HfO2 in Pca2_1, interstitial O complexed with Si on the Hf site, charge -1, spin 1/2, about C1 symmetry, nucleus: Hf with 7 O at 2.03 to 2.21 Å, 3.42 Å from the atom with the most spin / r2SCAN on HSE06 geometries (remark: this charge is never the stable one; the electron may be partly the host's own; the isotropic part lacks core polarization) / isotropic hyperfine coupling constant of ¹⁷⁷Hf: -10.2 MHz / ¹⁷⁷Hf anisotropic hyperfine parameter b (A∥ = a + 2b): 1.29 MHz
HfZrO4 in Pc, Sc on Hf's site next to Ti on Hf's site, polar orthorhombic phase, Hf and Zr in alternate (001) planes, charge 0, spin 1/2, about C1 symmetry, nucleus: Hf with 7 O at 2.02 to 2.41 Å, 4.68 Å from the atom with the most spin / r2SCAN on HSE06 geometries (remark: hardly checked against measurements for such a metal; a lower, rearranged state exists; the isotropic part lacks core polarization) / isotropic hyperfine coupling constant of ¹⁷⁷Hf: 0.02 MHz / ¹⁷⁷Hf anisotropic hyperfine parameter b (A∥ = a + 2b): 0.96 MHz